Simulation summary

Within r²SCAN, Mn diffusion along the coincidence interface of Cu(111) with N-terminated wurtzite AlN(000-1) (lattices matched 13:9 by surface cells, in-plane rotation 13.9°, AlN lattice strained to fit by -2.2% and -2.2%) (remark: this method missed its lab check; an idealized interface; the cell's two interfaces act on each other across the thin layer) is found to have an energy of the substitutional Mn above the most stable state of Mn there of 0.00 eV and an energy of the pair of substitutional Mn and a vacancy on Cu sites above the most stable state of Mn there of 0.44 eV. Within r2SCAN+rVV10, the reaction Hf-O + HBr → Hf-Br + H-O of one molecule with one Hf-O bond in amorphous Hf2Si2O5N2 (at one 1.97 Å bond picked as typical, with the attacked Hf bonded to 4 O and 2 N, and the leaving O to 2 Hf at an angle of 132° to the bond) (remark: this method missed its lab check on reaction energies; a learned potential made the glass; other bonds change too; the search is unsure in glasses with a metal; the molecule falls apart with no barrier; the attacked bond doesn't fully break) is found to have a reaction energy (from the free gas and the empty glass, negative if favourable) of 0.89 eV.